Simulation summary

With HSE06 on r2SCAN geometries, we obtain for an O atom (bonded to 3 In and 1 Ga; 3.43 Å from the defect) at interstitial H (charge +1; as a hydroxyl; nearest metals In at 2.5 Å, Ga at 2.7 Å, In at 2.7 Å, In at 2.8 Å and In at 3.1 Å) in amorphous mixed oxide of indium, gallium and zinc in the atomic proportions 2:1:1 (remark: such values missed their lab check; a learned potential made the glass) a quadrupole coupling C_Q of ¹⁷O of -2.83 MHz.

Calculations on an O atom (bonded to 2 In, 1 Ga and 1 Zn at 1.88 to 2.28 Å) (the lower in coupling of 2 such) in amorphous mixed oxide of indium, gallium and zinc in the atomic proportions 3:1:1 (defect-free, quenched sample 2) with r2SCAN (remark: such values missed their lab check; a learned potential made the glass) yield a quadrupole coupling C_Q of ¹⁷O of -2.87 MHz and a field-gradient asymmetry η of 0.72.

With LAK on r2SCAN geometries, we obtain for an O atom (bonded to 2 In and 2 Ga; 3.21 Å from the defect) at an O vacancy holding two H (charge +2; as one H on metal and a hydroxyl; the missing O was bonded to 2 In, 1 Ga and 1 Zn; nearest metals Ga at 2.0 Å, In at 2.2 Å, Zn at 2.5 Å, In at 2.5 Å and Zn at 3.2 Å) in InGaZnO₄ with an amorphous structure (remark: such values missed their lab check; a learned potential made the glass) a quadrupole coupling C_Q of ¹⁷O of 3.63 MHz.

Calculations on an O atom (bonded to 4 In; 3.94 Å from the defect) at an O vacancy (charge 0; the missing O was bonded to 3 In and 1 Zn; nearest metals In at 1.8 Å, Zn at 1.8 Å, In at 2.5 Å, In at 3.1 Å and Zn at 3.6 Å) in amorphous mixed oxide of indium, gallium and zinc in the atomic proportions 4:2:3 with r2SCAN (remark: such values missed their lab check; a learned potential made the glass) yield a quadrupole coupling C_Q of ¹⁷O of 2.19 MHz and a field-gradient asymmetry η of 0.82.

Calculations on an O atom (bonded to 2 In and 2 Zn; 3.39 Å from the defect) at interstitial H (charge -1; as H on metal; nearest metals Zn at 1.8 Å, Zn at 1.9 Å, In at 2.1 Å, Zn at 2.9 Å and Zn at 3.0 Å) in amorphous In-Zn-O with In:Zn = 1:3 with LAK on r2SCAN geometries (remark: such values missed their lab check; a learned potential made the glass; usually not the lowest form at this charge) yield a quadrupole coupling C_Q of ¹⁷O of 2.08 MHz.

With HSE06 on r2SCAN geometries, we obtain for an O atom (bonded to 3 Ga; 3.25 Å from the defect) at an O vacancy (charge 0; the missing O was bonded to 3 Ga; nearest metals Ga at 1.7 Å, Ga at 1.9 Å, Ga at 3.1 Å, Ga at 3.2 Å and Ga at 3.7 Å) in amorphous Ga2O3 (remark: such values missed their lab check; a learned potential made the glass; includes a lasting rearrangement of the glass) a quadrupole coupling C_Q of ¹⁷O of 4.91 MHz.

With r2SCAN with semicore states, we obtain for an O atom (bonded to 3 Ga at 1.84 to 1.96 Å) in amorphous Ga-Zn-O with Ga:Zn = 5:1 (defect-free, quenched sample 1) (remark: such values missed their lab check; a learned potential made the glass) a quadrupole coupling C_Q of ¹⁷O of 5.66 MHz.

Calculations on an O atom (bonded to 2 In and 1 Zn; 2.68 Å from the defect) at interstitial H (charge -1; as a hydroxyl; nearest metals In at 2.6 Å, Zn at 2.6 Å, In at 2.7 Å, Zn at 2.7 Å and In at 2.8 Å) in amorphous mixed oxide of indium, gallium and zinc in the atomic proportions 5:1:6 with HSE06 on r2SCAN geometries (remark: such values missed their lab check; a learned potential made the glass; the structure isn't a minimum in HSE06; it may ionize in a larger cell; metals trap two of the electrons, and in HSE06 such forms are almost never as stable as charge +1) yield a quadrupole coupling C_Q of ¹⁷O of 5.31 MHz.

Calculations on an O atom (bonded to 2 In and 1 Ga at 1.82 to 2.16 Å) in amorphous In-Ga-Zn oxide (In:Ga:Zn = 4:1:1) (defect-free, quenched sample 3) with r2SCAN with semicore states (remark: such values missed their lab check; a learned potential made the glass) yield a quadrupole coupling C_Q of ¹⁷O of 5.48 MHz.

With r2SCAN, we obtain for an O atom (bonded to 1 In and 3 Zn at 1.97 to 2.17 Å) in amorphous mixed oxide of indium, gallium and zinc in the atomic proportions 1:1:4 (defect-free, quenched sample 2) (remark: such values missed their lab check; a learned potential made the glass) a quadrupole coupling C_Q of ¹⁷O of -1.25 MHz and a field-gradient asymmetry η of 0.22.

Calculations on an O atom (bonded to 2 In and 1 Ga; 3.03 Å from the defect) at an O vacancy (charge 0; the missing O was bonded to 2 In, 1 Ga and 1 Zn; nearest metals In at 1.4 Å, Ga at 1.6 Å, In at 2.5 Å, Zn at 2.6 Å and Ga at 3.7 Å) in amorphous mixed oxide of indium, gallium and zinc in the atomic proportions 1:3:2 with HSE06 on r2SCAN geometries (remark: such values missed their lab check; a learned potential made the glass) yield a quadrupole coupling C_Q of ¹⁷O of 4.46 MHz.

Calculations on an O atom (bonded to 3 In and 1 Zn; 2.96 Å from the defect) at interstitial H (charge -1; as H on metal; nearest metals Zn at 1.6 Å, In at 2.1 Å, In at 2.3 Å, Zn at 2.6 Å and Zn at 3.1 Å) in amorphous In-Zn-O with In:Zn = 1:1 with HSE06 on r2SCAN geometries (remark: such values missed their lab check; a learned potential made the glass; usually not the lowest form at this charge; includes a lasting rearrangement of the glass) yield a quadrupole coupling C_Q of ¹⁷O of 2.87 MHz.